DFT results

The reaction [C4H11OSi]* + Hf(NMe2)4 → NMe2* + [C4H11OSi]Hf(NMe2)3* (Hf(NMe2)4 = tetrakis(dimethylamido)hafnium) at a full inhibitor layer of methoxytrimethylsilane (bound by SiMe3(OMe) → SiC4H11O* + ½ H2; 2.7 per nm²) on clean (110) surface of tungsten (surface cell area 1.48 nm²) was studied in r²SCAN+rVV10 (remark: not checked against measurements), where its ΔE_rxn (separated reactants → adsorbed products) equals 0.62 eV. Within optB88-vdW//r²SCAN+rVV10, the reaction O-H* + Hf(MeCp)2Me2 → O-Hf(MeCp)2Me* + CH4 (Hf(MeCp)2Me2 = dimethylbis(methylcyclopentadienyl)hafnium) on non-crystalline Al2O3 with 7.2 surface OH groups per square nanometer (surface cell area 2.22 nm²) (remark: not checked against measurements; one patch of a glass that a learned potential made; the slab has a lower form) is found to have a ΔE_rxn (separated reactants → adsorbed products) of -3.07 eV, a reaction energy from the separated reactants to the separated products of -2.78 eV and a desorption energy of the gaseous by-product of 0.29 eV. The reaction Si-O + HF → Si-F + H-O of one molecule with one Si-O bond in non-crystalline SiO2 of normal mass density from a bond-switching simulation (for one 1.62 Å Si–O bond chosen for its low-energy transition state, attacked Si coordinated by 4 O, leaving O by 2 Si, Si–O–Si angle 122°) was studied in r²SCAN+rVV10 (remark: the glass is a bond-switching model), where its ΔZPE of the pre-reaction complex (vs. free molecule + bare glass) equals 0.07 eV. the aqueous Y(OH)2(H2O)-OY(OH)2(H2O) + H2O2 reaction (Y–O cleaved, etchant O–O bond preserved, Y2O3 cluster model) (pathway with the entering group first bound to the metal, at 1 M etchant with 3 more explicit waters) was studied in ωB97M-V/C-PCM//B3LYP-D4 (remark: this method missed its lab check; includes the metal's uptake of water; the metal may hold too few waters; forms with a further bridge, which can be much lower, were left out), where its Gibbs free energy of the reactant complex relative to the separated reactants at 25 °C equals -84.0 kJ/mol, its relative Gibbs energy of TS1 (Y-O formation, 25 °C, separated reactants taken as zero) equals -80.2 kJ/mol, its relative free energy ΔG of IM1 at 25 °C (bond still intact, new ligand other than water at the metal centre, separated reactants taken as zero) equals -73.4 kJ/mol, its relative Gibbs energy of TS2 (2 H transfers, 25 °C, separated reactants = 0) equals -59.9 kJ/mol, its free energy of intermediate 2, with the bond unbroken and a new non-aqua ligand on the metal centre, relative to the isolated reactants at 25 °C equals -117.2 kJ/mol and its G_rel of the 3rd TS (Y-O bond-breaking step, T = 25 °C, zero at isolated reactants) equals -50.5 kJ/mol. The recoil ejection of Cl from the surface of initially bare Ru(0001), then modified (added Cl: 1.3 per nm²) (kick along the outward normal to the Cl atom, which has 3 Cl-Ru bonds to the surface and is outermost, 0.76 nm² cell at 0 K) was studied in r²SCAN molecular dynamics (remark: this method missed its lab check on differences between elements' cohesive energies; from the kinematics of one elastic head-on hit from behind, so not a sputtering threshold), where its minimum He ion energy needed to transfer the threshold recoil energy equals 10.8 eV, its minimum Ne ion energy needed to transfer the threshold recoil energy equals 4.26 eV, its minimum Ar ion energy needed to transfer the threshold recoil energy equals 3.95 eV, its minimum Kr ion energy needed to transfer the threshold recoil energy equals 4.71 eV, its minimum Xe ion energy needed to transfer the threshold recoil energy equals 5.88 eV and its threshold incident electron energy E_th for knock-on ejection equals 60.1 keV. A Ga atom (neighbours O at 1.83, 1.84, 1.93, 1.96 and 2.20 Å; nearest metal Ga at 3.01 Å; 2.26 Å from the defect) at interstitial H (charge +1; as a hydroxyl; nearest metals Ga at 2.3 Å, Zn at 2.4 Å, Ga at 2.5 Å, Zn at 2.7 Å and Ga at 2.9 Å) in non-crystalline In–Ga–Zn oxide with [In]:[Ga]:[Zn] = 1:2:1 was studied in LAK ΔSCF on r²SCAN geometries (remark: not checked against measurements; a learned potential made the glass; without the cell's charged background, about 0.2 eV higher per unit of positive charge), where its Ga 2p BE shift vs. mean Ga BE of the defect-free film equals 0.23 eV. Within ωB97M-V//ωB97X-D3(BJ), bond cleavage in gaseous ZrCl3⁻ yielding ZrCl2⁻ and a neutral Cl atom (remark: not checked against measurements; a ground state's spin is unsure) is found to have a ΔE of dissociation at 0 K of 5.13 eV. Within RPBE//rev-vdW-DF2, the reaction Ti(CH3NCH2)* → Ti* + CH3NCH2* on Si-terminated C49-TiSi2(021) (axes a < c < b) (remark: this method puts whole depositions too far uphill) is found to have an energy of reaction with all species adsorbed separately of 0.78 eV. Ir_Al at the asymmetric Σ75 (3 -4 0)/(2 -11 10) GB (θ = 52.2°) in CsCl-structured IrAl (lowest-energy of the configurations sampled, 5.95 antisite atoms nm⁻²) was studied in r2SCAN (remark: not checked against measurements), where its total segregation energy divided by the number of antisite atoms (from substitutional sites in bulk IrAl, negative if bound) equals -1.73 eV. Within PBE0-D3(BJ)//ωB97X-D3(BJ), H⁻ production by DEA to gas-phase MoHCl4 with MoCl4 as the neutral fragment (remark: not checked against measurements) is found to have a 0 K thermochemical threshold energy of 0.65 eV. Within PBE0-D3(BJ)//ωB97X-D3(BJ), the ionizing collision of an electron with a free ReO2F2 molecule producing ReOF2 + O⁺ + 2e (remark: not checked against measurements) is found to have a 0 K thermochemical threshold energy of 19.47 eV. A Zn atom (bonded to 5 O at 1.90 to 2.43 Å) in non-crystalline In–Ga–Zn oxide with [In]:[Ga]:[Zn] = 1:4:1 (melt-quench model no. 2, without defects) was studied in HSE06 on r²SCAN geometries (remark: such values missed their lab check; a learned potential made the glass), where its ⁶⁷Zn NMR quadrupolar coupling parameter C_Q equals -8.2 MHz.